| Crystal | Space group | Case | Theory | Result |
|---|---|---|---|---|
| Ba2 O5 Po1 | C2/c | - | r2SCAN | hole band mass in a direction inclined at 3° to [001] 2.6 m_e; effective mass of holes at 3° to the bc-plane normal 7.1 m_e; hole mass along the b-axis 7.3 m_e |
| Sc2O (scandium oxide) | P-3m1 | - | HSE06 | maximum magnitude of the atomic-sphere moment μ(Sc) 0.26 μ_B |
| Ca2ZnWN4 (calcium zinc tungsten nitride) | Pmn21 | - | r2SCAN | average Bader volume per Ca atom 13.2 Å^3; average Bader volume per Zn atom 12.3 Å^3; average Bader volume per W atom 12.6 Å^3; average Bader volume per N atom 17.4 Å^3 |
| La2Pt4CuSi3 (lanthanum platinum copper silicide) | P-4m2 | - | r2SCAN | colour parameter L* 74; CIE 1976 a* coordinate 2; CIELAB b* 1; CIELAB chroma C* 2 |
| Ac2Ni2Br (actinium nickel bromide) | R-3m | - | r2SCAN+rVV10 | absorption cross section per unit volume of a small sphere in water from 400 to 700 nm 20 μm²/μm³; absorption cross section per unit volume of a small sphere in water from 700 to 1350 nm 6.7 μm²/μm³ |
| ordered SnTe0.25Se0.75 | Pm | 119Sn Mössbauer parameters | r2SCAN+rVV10 | mean IS (vs. CaSnO3 or SnO2) 3.27 mm/s |
| Ag1 O8 P2 Sb1 | P-3 | 121Sb Mössbauer parameters | r2SCAN | Sb Mössbauer isomer shift with respect to InSb 9.29 mm/s; nuclear quadrupole coupling constant of antimony 0.87 mm/s; main component Vzz of the EFG tensor at Sb -1.99 ×10²¹ V/m²; EFG asymmetry (Sb) 0.00 |
| Al4 B2 Co1 O10 | P21/c | - | r2SCAN+U | magnetization 0.25 T |